First-principles data

At the DD-PBE0 on HSE06 geometries level, a La$_\text{Zr}$ center in monoclinic zirconium(IV) oxide (charge +1, spin 1, about C1 symmetry, nucleus: Zr with 7 O at 2.05 to 2.21 Å, 2.05 Å from the atom with the most spin) (remark: a lower, rearranged state exists; the isotropic part is numerically unsure by about 3 MHz; the isotropic part lacks core polarization) shows a ⁹¹Zr isotropic hyperfine coupling constant of 6.19 MHz.